{"compound": "an intermediate of the gas-phase ligand exchange RhCl(CO)2 + Al(CH3)3 → Rh(CH3)(CO)2 + Al(CH3)2Cl", "system": "singlet, with both the old and the new bonds", "method": "ωB97M-V//ωB97X-D3(BJ)", "remark": "not checked against measurements", "ΔH_298 with respect to the isolated reactants [kJ/mol]": -170.1}
{"compound": "the reactant complex of the gas-phase ligand exchange In(CH3)3 + Al(CH3)2Cl → In(CH3)2Cl + Al(CH3)3", "system": "singlet", "method": "r²SCAN-D4//ωB97X-D3(BJ)", "remark": "not checked against measurements", "ΔH_298 with respect to the isolated reactants [kJ/mol]": -72.4}
{"compound": "entrance complex for the MoF5 + HF abstraction channel of the gas-phase H + MoF6 reaction", "system": "S = 1/2", "method": "ωB97M-V//ωB97X-D3(BJ)", "remark": "not checked against measurements", "ΔH_298 with respect to the isolated reactants [kJ/mol]": 0.9}
{"compound": "product complex of the gas-phase reaction Si(CH3)3(NHSi(CH3)3) + Si(NH2)(OSiH3)3 → Si(CH3)3(NHSi(OSiH3)3) + Si(CH3)3(NH2)", "system": "singlet; second reactant: a molecular model of an amino group on oxide; surface modeled: silicon oxynitride", "method": "PW6B95-D3(BJ)//ωB97X-D3(BJ)", "remark": "not checked against measurements", "ΔH_298 with respect to the isolated reactants [kJ/mol]": -42.7}